Calculated properties

TbNi(SO4)(OH)3 (P2_12_12_1) | r2SCAN+U | 300 K effective density of valence-band states NV: 3.4e+20 per cm³ | spacing between the uppermost valence band and the next one of like spin: 0.00 eV | absolute energy difference between the majority- and minority-spin VBMs: 0.75 eV
Cs2CaPu3O12 (P-1) | r²SCAN | 300 K effective density of valence-band states NV: 4.4e+20 per cm³ | spacing between the uppermost valence band and the next one of like spin: 0.60 eV | absolute energy difference between the majority- and minority-spin VBMs: 0.74 eV
TlMnSn2Cl8 (P-1) | r2SCAN+U+rVV10 | 300 K effective density of valence-band states NV: 3.4e+19 per cm³ | spacing between the uppermost valence band and the next one of like spin: 0.30 eV | absolute energy difference between the majority- and minority-spin VBMs: 0.00 eV
Tm5Re2O12 (C2/m) | r²SCAN | 300 K effective density of valence-band states NV: 2.9e+20 per cm³ | spacing between the uppermost valence band and the next one of like spin: 0.35 eV | absolute energy difference between the majority- and minority-spin VBMs: 0.32 eV
MnRh5S8 (F-43m) | r²SCAN | 300 K effective density of valence-band states NV: 1.1e+20 per cm³ | spacing between the uppermost valence band and the next one of like spin: 0.00 eV | absolute energy difference between the majority- and minority-spin VBMs: 0.03 eV
Be2MnF6 (C2/c) | r2SCAN+U | 300 K effective density of valence-band states NV: 5.3e+20 per cm³ | spacing between the uppermost valence band and the next one of like spin: 0.00 eV | absolute energy difference between the majority- and minority-spin VBMs: 2.77 eV
Fr2RbGdF6 (Fm-3m) | r²SCAN | 300 K effective density of valence-band states NV: 3.4e+21 per cm³ | spacing between the uppermost valence band and the next one of like spin: 0.00 eV | absolute energy difference between the majority- and minority-spin VBMs: 0.91 eV
Li2Mn3SbO8 (C2/m) | r2SCAN+U | 300 K effective density of valence-band states NV: 8.2e+19 per cm³ | spacing between the uppermost valence band and the next one of like spin: 0.15 eV | absolute energy difference between the majority- and minority-spin VBMs: 0.30 eV
K3LiNiO4 (C2/c) | r2SCAN+U | 300 K effective density of valence-band states NV: 9.8e+20 per cm³ | spacing between the uppermost valence band and the next one of like spin: 0.00 eV | absolute energy difference between the majority- and minority-spin VBMs: 0.21 eV
graftonite-type manganous phosphate (P2_1/c) | r2SCAN+U | 300 K effective density of valence-band states NV: 2.4e+20 per cm³ | spacing between the uppermost valence band and the next one of like spin: 0.00 eV | absolute energy difference between the majority- and minority-spin VBMs: 0.24 eV
SrPuBr4 (R-3m) | r2SCAN+rVV10 | 300 K effective density of valence-band states NV: 3.7e+20 per cm³ | spacing between the uppermost valence band and the next one of like spin: 0.00 eV
PbFe3(CO3)4 (C2) | r2SCAN+U | 300 K effective density of valence-band states NV: 6.5e+20 per cm³ | spacing between the uppermost valence band and the next one of like spin: 0.10 eV | absolute energy difference between the majority- and minority-spin VBMs: 0.17 eV
Na2CeMnCl8 (P2/m) | r2SCAN+U+rVV10 | 300 K effective density of valence-band states NV: 1.9e+20 per cm³ | spacing between the uppermost valence band and the next one of like spin: 0.49 eV | absolute energy difference between the majority- and minority-spin VBMs: 0.74 eV
FeAl2O4 (P1) | r2SCAN+U | 300 K effective density of valence-band states NV: 1.7e+20 per cm³ | spacing between the uppermost valence band and the next one of like spin: 0.25 eV | absolute energy difference between the majority- and minority-spin VBMs: 0.12 eV
LaAu2(SO4)4 (C2/m) | r²SCAN | 300 K effective density of valence-band states NV: 1.8e+20 per cm³ | spacing between the uppermost valence band and the next one of like spin: 1.39 eV | absolute energy difference between the majority- and minority-spin VBMs: 1.43 eV
EuYSi4N7 (P6_3mc) | r²SCAN | 300 K effective density of valence-band states NV: 8.7e+20 per cm³ | spacing between the uppermost valence band and the next one of like spin: 0.00 eV | absolute energy difference between the majority- and minority-spin VBMs: 2.44 eV